First-principles data

compound  system  theory  remark  result
elementary step CH<sub>3</sub>CHCH<sub>2</sub>N(CH<sub>3</sub>)CH<sub>3</sub>* → CH<sub>3</sub>CHCHN(CH<sub>3</sub>)CH<sub>3</sub>* + H* on the Al/Cu-terminated θ-CuAl<sub>2</sub>(101) surface  -  optB88-vdW//rev-vdW-DF2  not checked against measurements  ΔE<sub>r</sub> (each adsorbed species calculated separately) 0.47 eV
HCOOH* dissociation into COOH* + H* on the Ir(211) surface at an acac coverage of 1.6 nm⁻²  1.82 nm² cell, acac: acetylacetonate  rev-vdW-DF2  not checked against measurements; the layer rearranges into a lower form than its reference; the layer has a lower arrangement that the search missed; the search may have missed a lower arrangement of the layer  ΔE<sub>r</sub> (each adsorbed species calculated separately) -1.21 eV
alpha-cristobalite SiO<sub>2</sub> (101) surface, single silanol coverage 4.9 /nm²  reaction O-MoCl4* + H2O2 → O-MoCl3(OOH)* + HCl (co-reactant's ligand exchange; following O-H* + MoCl5 → O-MoCl4* + HCl; the grafted Mo is bonded to one O of the surface), 1.63 nm² supercell  HSE06-D3(BJ)//r2SCAN+rVV10 with a CCSD(T) cluster correction  not checked against measurements; other bonds change too  energy of reaction between isolated reactants and isolated products 0.11 eV; E<sub>rxn</sub> with the gaseous product still adsorbed, relative to the separated reactants -0.20 eV; E<sub>des</sub> (product) 0.32 eV
ScF<sub>3</sub>(100) slab at its fivefold-coordinated site  ligand transfer F* + AlCl(CH3)2 → Cl* + AlF(CH3)2, which hands Cl to a top Sc atom (originally bonded to 5 F; already with 1 Cl in place of as many F), 1.62 nm² supercell  ωB97M-V//r2SCAN+rVV10  not checked against measurements; other bonds change too  ΔE<sub>rxn</sub> from the most strongly bound state found to the separated products 2.63 eV
ZnSnO<sub>3</sub> (amorphous)  reaction Sn-O + H2O → Sn-OH + H-O of one molecule with one Sn-O bond, lowest-lying among such bonds considered  r2SCAN on r2SCAN+rVV10 geometries  the same calculation in r2SCAN+rVV10 missed its lab check on reaction energies; a learned potential made the glass; the search is unsure in glasses with a metal; the attacked bond doesn't fully break  Δ<sub>r</sub>E relative to the infinitely separated molecule and glass, negative if exoergic -0.10 eV
hydroxylated monoclinic ZrO<sub>2</sub>(-111), with 4.5 bridging OH per nm²  reaction O-H* + Zr(MeCp)2Me(OMe) → O-Zr(MeCp)2(OMe)* + CH4 (first ligand exchange), cell area 1.33 nm²  rev-vdW-DF2//r2SCAN+rVV10  not checked against measurements  E(separated products) − E(separated reactants) -2.48 eV; ΔE<sub>rxn</sub> (separated reactants → separated products, best site found) -2.71 eV; net energy change for adsorption plus surface reaction, starting from separated reactants and excluding product desorption -2.73 eV; energy cost of releasing the product molecule from the surface into the gas phase 0.26 eV
reaction Hf(CpH)Cl* → Hf(CpH)* + Cl* on Hf/N-terminated HfN(100)  -  r2SCAN+rVV10//rev-vdW-DF2  this method puts whole depositions too far uphill  ΔE<sub>r</sub> (each adsorbed species calculated separately) 0.57 eV
the reaction cyclo[C(CH3)(O)CHCHCHCH]* → cyclo[C(CH3)(O)CHCCHCH]* + H* on Rh(100)  -  r2SCAN+rVV10//rev-vdW-DF2  not checked against measurements  ΔE<sub>r</sub> (each adsorbed species calculated separately) 0.39 eV
the reaction N2O* → N2* + O* on Mo(110) precovered with 1.7 PhEt per nm²  1.75 nm² cell, PhEt: ethylbenzene  rev-vdW-DF2  not checked against measurements; it may split as it lands; the search may have missed a lower arrangement of the layer  ΔE<sub>r</sub> (each adsorbed species calculated separately) -3.22 eV
decomposition of Si<sub>2</sub>H<sub>6</sub>* to SiH<sub>3</sub>SiH<sub>2</sub>* + H* on Ru/Si-terminated RuSi(110) in the CsCl structure type, preloaded with 7.2 Cl/nm²  supercell area of 0.97 nm²  r2SCAN+rVV10//rev-vdW-DF2  not checked against measurements; the surface itself rearranges; the layer rearranges into a higher form than its reference, and a lower one may exist; an adsorbate has partly split  ΔE<sub>r</sub> (each adsorbed species calculated separately) 0.35 eV
CHC* → C2* + H* on Ru(10-15) precovered with 8.9 O/nm²  supercell area of 1.35 nm²  optB88-vdW//rev-vdW-DF2  not checked against measurements; the layer rearranges into a higher form than its reference, and a lower one may exist; the search may have missed a lower arrangement of the layer  ΔE<sub>r</sub> (each adsorbed species calculated separately) 0.79 eV
AlCl₄* → AlCl₃* + Cl* on Al/Ru-terminated RuAl(110)  -  rev-vdW-DF2  this method puts whole depositions too far uphill  ΔE<sub>r</sub> (each adsorbed species calculated separately) -0.57 eV